DFT results

Within r2SCAN, Cl substituting for Mo at the coincidence interface of tetragonal MoSi2(110) with N-terminated wurtzite AlN(000-1) (one solute atom per 0.71 nm², matched at 4:9 surface cells, rotated by 0.1°, AlN strained by -2.8% and -3.1%) (remark: not checked against measurements; an idealized interface, with no sites tried inside the AlN) is found to have a minimum segregation energy over all sites, relative to a substitutional site in bulk MoSi2 (negative if bound) of -4.51 eV. Within r2SCAN, Si at the Σ9 symmetric tilt boundary with GB plane (221) and tilt axis [1-10] in bcc Mo (area per solute atom of 0.89 nm²) (remark: this method missed its lab check) is found to have a solute segregation energy to the lowest-energy site from a substitutional site in bulk Mo (negative if bound) of -1.44 eV. Within CCSD(T)//PBE0-D3(BJ), the gas-phase reaction TeCl(NH2) → TeCl + NH2 (remark: not checked against measurements; spin-orbit coupling is treated only roughly) is found to have a ΔH_diss(298 K) of the bond of 231.5 kJ mol⁻¹. Within rev-vdW-DF2, surface-bound SiBrI3 on silicon-terminated Mo3Si(110) (remark: this method missed its lab check) is found to have an Ead (negative = bound) of -2.49 eV and an E_f (vs. HBr(g), SiH4(g), HI(g), H2(g)) of -5.23 eV. Within r2SCAN, Ni on Si's site paired with one Si vacancy in Ni2Si (space group Pnma) (remark: this method missed its lab check on diffusion in compounds; a lower path may exist; uses lower magnetic states in which it wasn't relaxed) is found to have a migration energy along a of 2.28 eV, an activation energy for diffusion along a (formation + migration), stoichiometric crystal at 300 °C of 4.16 eV, a migration barrier along c of 2.40 eV and an activation energy for diffusion along c (formation + migration), stoichiometric crystal at 300 °C of 4.28 eV. Within HSE06-D3(BJ) on r2SCAN+rVV10 geometries, a 5-layer stack of WSe2 in AbA BcB AbA BcB CaC stacking (sites labeled bottom to top, uppercase for anions and lowercase for cations) (remark: not checked against measurements) is found to have an out-of-plane potential difference (top minus bottom, in vacuum) of -90.7 mV and an out-of-plane 2D polarisation (positive upwards) of -0.803 pC/m. Within PBEsol ΔSCF on r2SCAN+rVV10 geometries, a surface Ru atom (bonded to 2 H and 9 Ru, and to O of the adsorbate; level with the adsorbate-free surface's top heavy atom; one of 2 alike) beside intact adsorbed O3 on Ru(0001) surface with a monolayer of hydrogen adsorbed at fcc hollow sites (0.99 nm⁻² coverage) (remark: at best metastable, as a reacted form is lower; a bond of the surface opens) is found to have a Ru 3d5/2 core-electron binding energy (CEBE) from EF on a scale anchored to one measured line of 279.84 eV and a Ru 3d5/2 binding energy shift relative to the substrate peak of -0.15 eV. The reaction Ge-O + HF → Ge-F + H-O of one molecule with one Ge-O bond in amorphous GeO2 (at one 1.76 Å bond picked as typical, with the attacked Ge bonded to O at 1.74, O at 1.76, O at 1.76 and O at 1.77 Å, and the leaving O to 2 Ge at an angle of 126° to the bond) was studied in r2SCAN+rVV10 (remark: a learned potential made the glass; the attacked bond doesn't fully break), where its ZPE correction to the TS energy (relative to the gas-phase molecule and the empty glass) equals 0.00 eV and its ZPE correction to ΔE_rxn (relative to the separated gas molecule and glass) equals 0.11 eV.